Calculated properties

HfO2 in No. 62; PBE0; heat of formation -3.54 eV/atom; vs experimental value: HfO2 (monoclinic, P21/c): formation enthalpy -1144.7 kJ/mol (298 K)